Calculated properties

[r2SCAN+rVV10] LaF3(0001), ligand transfer F* + In(CH3)3 → CH3* + InF(CH3)2, which hands CH3 to a top La atom (originally bonded to 9 F), 1.33 nm² cell: bond length of the newly formed C–La bond in the product state = 2.71 Å